Task: estimate the r2SCAN+U result for MgMn2SnO6 (space group R3).
Answer: computed band-gap energy 0.8 eV

Task: estimate the DFT-HSE06 result for AgZn2InTe4 (space group No. 82).
Answer: computed band-gap energy 1.3 eV

Q: What does DFT-HSE06 give for Mg4CdS5 (space group R3m)?
A: The computed band-gap energy is 3.3 eV.

Q: What does DFT-HSE06 give for BaGe7N10 (space group No. 7)?
A: The computed band-gap energy is 3.9 eV.